Computed values

With r2SCAN, we obtain for Li2BaSe2 (space group I4/mmm, No. 139) a distance between the nearest lithium and selenium atoms of 2.56 Å and a distance between the nearest barium and selenium atoms of 3.47 Å.

With r2SCAN, we obtain for Mg3Ni2 (space group R-3, No. 148) a nearest-neighbour spacing d(Ni–Ni) of 2.42 Å and a distance between the nearest magnesium and nickel atoms of 2.55 Å.

With r2SCAN, we obtain for Sc3Ir2Zn (space group Cmmm) a distance between the nearest scandium and iridium atoms of 2.78 Å and a distance between the nearest scandium and zinc atoms of 2.81 Å.

With r2SCAN, we obtain for Sr3Pt5In6 (space group Pmmn, No. 59) a distance between the nearest platinum and indium atoms of 2.74 Å, a distance between the nearest strontium and indium atoms of 3.17 Å and a distance between the nearest strontium and platinum atoms of 3.18 Å.

Calculations on BaHTe (space group R3m) with r²SCAN+rVV10 yield a nearest-neighbour spacing d(H–H) of 0.76 Å, a distance between the nearest barium and hydrogen atoms of 2.83 Å, a distance between the nearest hydrogen and tellurium atoms of 3.29 Å and a distance between the nearest barium and tellurium atoms of 3.49 Å.

Calculations on La5In (space group Cmmm) with r2SCAN yield a nearest-neighbour spacing d(La–La) of 3.55 Å and a distance between the nearest lanthanum and indium atoms of 3.56 Å.

Calculations on Ag2In3 (space group P-3m1, No. 164) with r2SCAN yield a distance between the nearest silver and indium atoms of 2.87 Å.

With r2SCAN, we obtain for CaAgAu2 (space group Cmcm, No. 63) a nearest-neighbour spacing d(Au–Au) of 2.89 Å, a distance between the nearest calcium and gold atoms of 2.99 Å and a distance between the nearest silver and gold atoms of 3.01 Å.

Calculations on Mg5AgIn8 (space group I-4) with r2SCAN yield a distance between the nearest silver and indium atoms of 2.85 Å and a distance between the nearest magnesium and indium atoms of 2.97 Å.

With r2SCAN, we obtain for Zr4CoPt (space group P4/mcc, No. 124) a distance between the nearest zirconium and cobalt atoms of 2.70 Å and a nearest-neighbour spacing d(Pt–Pt) of 2.75 Å.

With r2SCAN, we obtain for Zr6PtAs2 (space group P-62m) a distance between the nearest zirconium and platinum atoms of 2.68 Å and a distance between the nearest zirconium and arsenic atoms of 2.85 Å.

With r²SCAN+U, we obtain for FeNb2O6 (space group P4_2/mnm, No. 136) a distance between the nearest niobium and oxygen atoms of 1.97 Å and a distance between the nearest iron and oxygen atoms of 2.10 Å.